{"compound": "Hg₃MgSeTe₃(112̄0) surface", "space_group": "#160", "system": "film thickness 11.3 Å", "method": "WC", "CBM depth below vacuum [eV]": 4.3}
{"compound": "Ti₂TaSiC₄", "space_group": "#156", "system": "substitutional N impurity at the C site (NC) (next to 3 Si and 1 Ta), 1 of 16 replaced", "method": "r²SCAN", "unit-cell edge length a [Å]": 3.263, "length of lattice vector c [Å]": 10.96, "average distance from the dopant site to its 4 nearest neighbors [Å]": 2.046, "atomic volume change ΔΩ/Ω0 [%]": -0.519}
{"compound": "Bi₄As₂S₃", "space_group": "#164", "system": "neutral As-on-Bi antisite (AsBi) (3-fold site), relative to the pure elements, supercell of 36 atoms", "method": "SevenNet-l3i5+D3(BJ) (machine-learned potential)", "remark": "doubtful", "ΔEf [eV]": 0.7}
{"compound": "Au₆PdMg(100) surface", "space_group": "#139", "system": "film thickness 10.0 Å", "method": "PBEsol", "work function [eV]": 4.9}
{"compound": "ZnAu₄Sr₂Si₃", "space_group": "#21", "system": "substitutional Ge impurity at the Si site (GeSi) (5-fold site), 1 of 9 replaced", "method": "r²SCAN", "substitution energy [eV]": 0.0}
{"compound": "InZnGeAs₃", "space_group": "#8", "system": "substitutional Ga impurity at the Zn site (GaZn), 1 of 6 replaced", "method": "PBEsol", "substitution energy [eV]": 0.0}
{"compound": "Mg₂STe(112̄0) surface", "space_group": "#160", "system": "film thickness 12.8 Å", "method": "PBEsol+SOC", "CBM depth below vacuum [eV]": 3.4}
{"compound": "Zn₂La₂SiGe", "space_group": "#12", "method": "LDA", "remark": "doubtful: it includes the strain energy of another functional's geometry", "formation energy per atom [eV atom⁻¹]": -0.7}